Calculated properties

Task: estimate the r²SCAN result for a Zn atom (with a share of the trapped electrons; neighbours O at 1.97, 2.04 and 2.16 Å; nearest metal Ga at 2.49 Å; 1.88 Å from the defect) at an O vacancy (charge 0; the missing O was bonded to 1 In, 1 Ga and 2 Zn; nearest metals Ga at 1.6 Å, Zn at 1.9 Å, Zn at 2.5 Å, In at 2.5 Å and Ga at 3.5 Å) in amorphous InGaZnO4 (cooled at 3 K/ps) (remark: such values missed their lab check; a learned potential made the glass).
Answer: C_Q (e²qQ/h) of ⁶⁷Zn -14.9 MHz and EFG asymmetry parameter η 0.89